Computed values

| formula | symmetry | functional | result |
|---|---|---|---|
| tetragonal La2Pd4As3Te | No. 115 | r2SCAN meta-GGA | position of the reflectivity dip 560 nm; R at the reflectance dip 43 % |
| Ba3YB24 | P4/mmm | r2SCAN meta-GGA | shear elastic modulus 125 GPa; tensile modulus 297 GPa; ν 0.19; density 4.20 g cm⁻³; bulk modulus −V(∂P/∂V) 159 GPa; universal elastic anisotropy index 0.82 |